Q: What does r2SCAN meta-GGA give for CaLa2Bi2(3 1 0) surface [P4/mbm, No. 127]?
A: The surface energy σ is 0.80 J/m^2.